Calculated properties

Crystal  Space group  Case  Theory  Remark  Result
Al1 N1  -  K on the Al site (KAl), net spin 0 μB at charge 0 and 1 μB at charge -1  HISS  the spin is unsure; may be a broken-symmetry spin state  mass-weighted displacement ΔQ between the charge states (0/-1) 1.85 amu^½ Å; largest displacement of an atom between the charge states (0/-1) 0.19 Å
hydroxylated α-cristobalite SiO2(101) (single silanols, 4.9 OH/nm²)  -  band of the O-H stretch of OH bonded to Hf (the 3rd highest in wavenumber of 3 such; one mode per cell) at the reacting site before the step Hf-O-H* + SiMe3(NMe2) → Hf-O-SiMe3* + HNMe2 (earlier: HfCl4 binds at O-H and loses Cl as HCl, then H2O replaces the grafted group's Cl with OH, releasing HCl (three times)), 1.6 nm² cell  r2SCAN+rVV10  such values missed their lab check in r2SCAN+rVV10  harmonic wavenumber 3807 cm-1; anharmonic wavenumber (Morse estimate) 3623 cm-1; harmonic wavenumber with D in place of H 2771 cm-1
In2O3 in the amorphous phase  -  In atom (bonded to 6 O at 2.12 to 2.42 Å), defect-free, quenched sample 6  LAK on r2SCAN geometries  such values missed their lab check, which had only other elements; a learned potential made the glass  quadrupole coupling C_Q of ¹¹⁵In 152 MHz
a-InZnO (In:Zn = 2:1)  -  O atom (bonded to 2 In and 2 Zn; 3.59 Å from the defect) at interstitial H (charge +1; as a hydroxyl; nearest metals Zn at 2.4 Å, In at 2.6 Å, In at 2.8 Å, In at 2.8 Å and In at 3.4 Å)  r²SCAN  not checked against measurements; a learned potential made the glass; includes a lasting rearrangement of the glass; without the cell's charged background, about 0.2 eV higher per unit of positive charge; with the core hole its sign may differ  initial-state O 1s binding-energy shift (relative to its element's mean in the defect-free film) -0.43 eV; initial-state O 1s binding-energy shift (relative to the same atom without the defect) -0.34 eV
Ga2O3 in the amorphous phase  -  O atom (bonded to 3 Ga; 3.80 Å from the defect) at an O vacancy holding one H (charge -1; as H on metal; the missing O was bonded to 3 Ga; nearest metals Ga at 1.5 Å, Ga at 1.7 Å, Ga at 2.0 Å, Ga at 3.1 Å and Ga at 3.3 Å)  HSE06 on r2SCAN geometries  such values missed their lab check; a learned potential made the glass; metals trap two of the electrons  quadrupole coupling C_Q of ¹⁷O 5.58 MHz
a-InZnO (In:Zn = 1:5)  -  O atom (bonded to 4 Zn; 3.14 Å from the defect) at an O vacancy (charge +2; the missing O was bonded to 2 In and 2 Zn; nearest metals In at 2.4 Å, In at 2.5 Å, Zn at 2.6 Å, Zn at 2.6 Å and Zn at 3.4 Å)  LAK on r2SCAN geometries  such values missed their lab check; a learned potential made the glass  quadrupole coupling C_Q of ¹⁷O -2.23 MHz
monoclinic ZrO2  P21/c, monoclinic  Hf on the Zr site paired with La on the Zr site (HfZr–LaZr), charge 0, spin 1/2, about C1 symmetry, nucleus: O with 1 O at 2.11 Å, 3 Zr at 2.21 to 2.25 Å and 1 Hf at 2.50 Å, 2.11 Å from the atom with the most spin  r2SCAN on HSE06 geometries  a lower, rearranged state exists; in a test radical the isotropic part was over 25% off the all-electron value  isotropic ¹⁷O hyperfine coupling a -94.0 MHz; axial ¹⁷O hyperfine coupling b (A∥ = a + 2b) -72.0 MHz
Mo  Im-3m  randomly placed Sb atoms on Mo sites, 3.0 per 100 lattice sites  r2SCAN on PBEsol geometries  -  density of states at the Fermi level 0.52 states/(eV atom)
hydroxylated anatase TiO2(001), with 4.7 terminal OH per nm²  -  C atom (bonded to H and 2 C; one of 5 alike) of intact adsorbed aniline, coverage 0.78 per nm²  HSE06 ΔSCF on r2SCAN+rVV10 geometries  not checked against measurements; the real surface's full reconstruction is left out  core-level C 1s binding-energy shift (relative to C bonded to H and 2 C in gaseous aniline, a mean over 5 such atoms) 0.02 eV
cubic ZnS  -  Bi on the S site (BiS)  r²SCAN  the spin is unsure  unpaired electrons (charge +2) 3; unpaired electrons (charge +1) 2; unpaired electrons (charge 0) 1; unpaired electrons (charge -1) 0.0; local moment on the Bi atom (charge +2, in its PAW sphere) 1.38 μB; local moment on the Bi atom (charge +1, in its PAW sphere) 0.87 μB
β-Si3N4(10-10) (NH2: 4.5 nm⁻², NH: 4.5 nm⁻²)  -  etch step (*N)2SiF2 + HF(g) → (*N)SiF3 + *NH (HF breaking the Si-N back bond, with a neighbouring group of the surface as the proton's relay; once the site has reacted with 1 HF), 1.32 nm² cell  transition-state theory on HSE06-D3(BJ)//r2SCAN+rVV10  r2SCAN+rVV10 missed its lab check on barriers  log10 of the rate of crossing the barrier in s⁻¹ (from the gas at 1 Torr, per free site, 250 °C) -3.5; log10 of the rate of crossing the barrier in s⁻¹ (from the gas at 1 Torr, per free site, 600 °C) -0.9; log10 of the rate constant of crossing the barrier in s⁻¹ (from the adsorbed state, 25 °C) -12.7; log10 of the rate constant of crossing the barrier in s⁻¹ (from the adsorbed state, 250 °C) -1.8; log10 of the rate constant of crossing the barrier in s⁻¹ (from the adsorbed state, 600 °C) 4.0
zinc-blende GaAs  F-43m  Te on As's site next to Zn on Ga's site, in its lowest form at each charge  HSE06  -  lowest principal value of the elastic dipole (positive if it expands the crystal) (charge 0) 4.5 eV; middle principal value of the elastic dipole (positive if it expands the crystal) (charge 0) 5.4 eV; highest principal value of the elastic dipole (positive if it expands the crystal) (charge 0) 5.4 eV
Ti_Sc at the CSL interface between Al3Sc(111) and 3C-SiC(111) with Si termination of the 3C-SiC  -  one solute atom per 1.16 nm², matched at 4:13 surface cells, rotated by 13.9°, SiC strained by 4.1% and 4.1%  r²SCAN  not checked against measurements; an idealized interface, with no sites tried inside the SiC; the conductor would break within itself first; includes a transfer of charge that parted faces wouldn't have  free-surface segregation energy from a substitutional site in bulk Al3Sc (negative if bound) (solute on the SiC fracture surface) 1.92 eV
N1 Ti2  P42/mnm, tetragonal  (001) cleavage, anti-rutile-type structure, cut between atomic planes 1.51 Å apart, with Ti and N outermost on both sides  r²SCAN  r2SCAN probably overstates the clean faces' magnetism  traction (at a rigid opening of 0.15 Å) 24.1 GPa; traction (at a rigid opening of 0.3 Å) 38.2 GPa; traction (at a rigid opening of 0.45 Å) 44.9 GPa; traction (at a rigid opening of 0.6 Å) 46.7 GPa; traction (at a rigid opening of 0.8 Å) 44.0 GPa; traction (at a rigid opening of 1.05 Å) 35.5 GPa
Hf-O bond cleavage in the Hf(OH)3-OAl(OH)2(H2O) cluster model of doped or mixed HfO2 by H3PO4 in aqueous solution  -  3 further explicit waters, etchant at 1 mol/L, a path on which the metal first binds the new group  ωB97M-V/SMD//B3LYP-D4  this method missed its lab check; includes the metal's uptake of water; the metal may hold too few waters; forms with a further bridge, which can be much lower, were left out  electronic energy of the reactant complex relative to the separated reactants -163.5 kJ/mol; electronic energy of the first transition state relative to the separated reactants (Hf-O forms) -158.7 kJ/mol; electronic energy of the intermediate relative to the separated reactants (with the bond whole and a new group other than water on the metal) -205.6 kJ/mol; electronic energy of the second transition state relative to the separated reactants (Hf-O breaks) -164.1 kJ/mol; electronic energy of the product complex relative to the separated reactants -192.8 kJ/mol
C  Fd-3m, cubic  substitutional Hg atom (HgC), charge +1, spin 3/2, about Td symmetry, nucleus: C with 4 C at 1.52 to 1.55 Å, 2.27 Å from the atom with the most spin, mean of 12 alike  HSE06  -  principal ¹³C hyperfine value (smallest in size) 8.80 MHz; principal ¹³C hyperfine value (middle in size) 8.86 MHz; principal ¹³C hyperfine value (largest in size) 14.0 MHz; core-polarization part of the isotropic ¹³C hyperfine coupling -1.51 MHz
a-GaZnO (Ga:Zn = 5:1)  -  O atom (bonded to 2 Ga and 1 Zn; 2.56 Å from the defect) at an O vacancy holding one H (charge -1; as H on metal; the missing O was bonded to 3 Ga; nearest metals Ga at 1.9 Å, Ga at 2.0 Å, Ga at 2.5 Å, Ga at 2.9 Å and Zn at 3.0 Å)  LAK on r2SCAN geometries  such values missed their lab check; a learned potential made the glass; metals trap two of the electrons; includes a lasting rearrangement of the glass  quadrupole coupling C_Q of ¹⁷O 3.46 MHz
O at an interstitial site near the interface between HfO2/SiO2 and strained Si0.5Ge0.5(001) (in-plane lattice parameter of Si)  -  6.7 Å into the Si0.5Ge0.5 from interface 1, the upper (001) face of Si0.5Ge0.5 against SiO2, bonded to 2 Si at charge 0  HSE06  one site in one model  net spin moment (charge state 0) 0.00 μB; length of the O atom's shortest bond, to Si (charge state 0) 1.610 Å; intrinsic atomic orbital (IAO) charge of the O atom (charge state 0) -0.92 e
initially bare amorphous InGaZnO4, after replacing 6.0 O per nm² by 2 Cl each  -  removal of one surface atom as ZnCl2(g), 1.16 nm² cell  r2SCAN+rVV10  not checked against measurements; a rebuilt layer, which a real surface needn't reach; an upper bound; one patch of a glass that a learned potential made  removal energy (at the easiest site found, with any ligands taken from the surface) 2.34 eV
exchange reaction AlH2F(g) + SiH4(g) → AlH3(g) + SiH3F(g)  -  -  r2SCAN-D4//ωB97X-D3(BJ)  not checked against measurements  reaction enthalpy at 298 K 67.2 kJ/mol
Hf2Si2O5N2 glass  -  reaction Si-O + HCl → Si-Cl + H-O of one molecule with one Si-O bond, at one 1.6 Å bond picked for a low transition state and for a low product, with the attacked Si bonded to 3 O and 1 N, and the leaving O to 1 Si and 1 Hf at an angle of 137° to the bond  PBE0-D3(BJ) on r2SCAN+rVV10 geometries  barely checked against measurements; a learned potential made the glass; probably about 0.2 eV too low, to judge by coupled cluster on molecules; the search is unsure in glasses with a metal; the attacked bond doesn't fully break; a higher saddle may lie on the way  transition-state energy (relative to the free gas and the empty glass) 0.52 eV
free-standing (101) slab of polar orthorhombic (Pca21) Hf0.5Zr0.5O2 with 8 cation layers  -  polar axis c, Hf and Zr in alternate planes, with 3 H2O taken up on each face per 37 Å² cell  r2SCAN on r2SCAN+rVV10 geometries  not checked against measurements; includes the effect of the field from its faces' net charge; it may have no barrier to the lower form; only metastable  excess energy per surface area (mean of both faces, relative to the crystal and free H2O at 0 K) -0.002 J/m²; energy relative to the bulk monoclinic (P21/c) phase and free H2O at 0 K 54.2 meV per cation
cubic CaF2  -  F interstitial paired with a H interstitial defect (F_i–H_i), charge 0, C3v symmetry, atom: the defect's F, with 1 H, 8 F and 3 Ca as neighbours  r²SCAN  -  on-site force constant (stiffest axis, with all other atoms held) 37.9 eV/Å²; on-site force constant (middle axis, with all other atoms held) 6.60 eV/Å²; on-site force constant (softest axis, with all other atoms held) 6.51 eV/Å²
RuSi  Pm-3m  dissolved Cu, rich limits set by the pure elements or spontaneous vacancies, ignoring other compounds  optB86b-vdW on r2SCAN geometries  the same calculation in r2SCAN missed its lab check; this route is in doubt  equilibrium activation energy of diffusion by Ru vacancies, from its most stable site (Ru-rich) 6.37 eV; equilibrium activation energy of diffusion by Ru vacancies, from its most stable site (Si-rich) 4.56 eV
a-InZnO (In:Zn = 5:1)  -  O atom (neighbours In at 2.22 Å (which has 6 O), In at 2.22 Å (5 O), In at 2.25 Å (6 O), In at 2.29 Å (5 O); 2.43 Å from the defect) at an O vacancy (charge +2; the missing O was bonded to 3 In; nearest metals In at 2.3 Å, In at 2.4 Å, In at 2.4 Å, In at 3.2 Å and In at 3.5 Å)  HSE06 ΔSCF on r2SCAN geometries  not checked against measurements; a learned potential made the glass; without the cell's charged background, about 0.2 eV higher per unit of positive charge  core-level O 1s binding-energy shift (relative to its element's mean in the defect-free film) 0.35 eV
zb-Al0.75Sc0.25N:Mg,Hf with Mg on 4.17% and Hf on 4.17% of cation sites  -  stress-free, one quasi-random Al32Sc12Hf2Mg2N48 cell  HSE06 on r2SCAN+rVV10 geometries  this method missed its lab check  computed band gap (counting any defect levels) 3.68 eV
Al1 Ru1  Pm-3m, cubic  random vacancies on the Al sublattice, 11.8 per 100 lattice sites, or 24% of the Al sites, begun with parallel moments, atoms at rest, averaged over directions, two spin channels in parallel  r2SCAN + Kubo-Greenwood on PBEsol geometries  spin mixing could raise it; this functional tends to overestimate metals' moments; relaxed without spin  residual resistivity 83.6 μΩ cm; residual resistivity per defect concentration 7.1 μΩ cm per % of sites
Al(111) (clean surface)  -  ordered monolayer of the thiol C8H18S (R-SH → RS* + ½ H2, R = octyl)  BEEF-vdW on rev-vdW-DF2 geometries  not checked against measurements; a thicker slab binds a little more weakly; a small difference, which magnifies errors  reaction energy per added molecule (on going from 3.63 to 4.15 per nm², negative if favourable) -0.9 eV; reaction energy per added molecule (on going from 4.15 to 4.84 per nm², negative if favourable) -0.6 eV
a-InGaZnO (In:Ga:Zn = 4:2:3)  -  O atom (neighbours Ga at 1.87 Å (which has 4 O), In at 2.13 Å (4 O), In at 2.28 Å (6 O), In at 2.40 Å (6 O); H at 2.15 Å; 2.15 Å from the defect) at an O vacancy with one H 2.2 Å away (charge -1; as H on metal; the missing O was bonded to 2 In and 2 Ga; the metals nearest to the vacant site are In at 1.5 Å, Zn at 1.7 Å, In at 2.3 Å, Ga at 2.8 Å and Ga at 3.7 Å)  r²SCAN  such values missed their lab check; a learned potential made the glass; metals trap two of the electrons, and in HSE06 such forms are almost never as stable as charge +1  quadrupole coupling C_Q of ¹⁷O 3.40 MHz; field-gradient asymmetry η 0.88
Se1 Zn1  -  Zn vacancy paired with a Zn vacancy (VZn–VZn), in its lowest form at each charge  HSE06  the pair may not be bound; not checked against measurements  relaxation volume (charge -3, Fermi level at the valence band top) -18.1 Å³; relaxation volume (charge -3, Fermi level at the conduction band bottom) -52.8 Å³; slope of the formation energy with tensile biaxial strain in the (001) plane (charge -3, Fermi level at the valence band top, minimum over orientations) 54 meV/%; slope of the formation energy with tensile biaxial strain in the (001) plane (charge -3, Fermi level at the valence band top, maximum over orientations) 71 meV/%; slope of the formation energy with tensile strain under uniaxial stress along [110] (charge -3, Fermi level at the valence band top, minimum over orientations) 18 meV/%; slope of the formation energy with tensile strain under uniaxial stress along [110] (charge -3, Fermi level at the valence band top, maximum over orientations) 53 meV/%
short-circuited TaN(111)/HfO2(001)/TaN(111) capacitor with a polar Pca2_1 film and Ta-terminated electrodes  -  8 cation planes thick, rock-salt TaN strained to fit the film, abrupt single-domain model, polarization counted from cubic fluorite  PBEsol on r2SCAN+rVV10 geometries  not checked against measurements; an electrode reconstructed  out-of-plane electric field in the film (negative if it opposes the polarization) 4.5 MV/cm
gaseous SbMe  -  name: methylantimony  binary-encounter-Bethe (BEB) theory on G0W0 levels//ωB97X-D3(BJ)  not checked against measurements  electron-impact ionization rate coefficient (Maxwellian electrons, kT = 2 eV) 7.5e-16 m³/s; electron-impact ionization rate coefficient (Maxwellian electrons, kT = 3 eV) 4.3e-15 m³/s; electron-impact ionization rate coefficient (Maxwellian electrons, kT = 5 eV) 2.1e-14 m³/s; electron-impact ionization rate coefficient (Maxwellian electrons, kT = 10 eV) 8.1e-14 m³/s